Q: What does r²SCAN+rVV10 give for Ba6 In2 O1 (C2/m)?
A: The mean atomic volume is 39 Å³ per atom.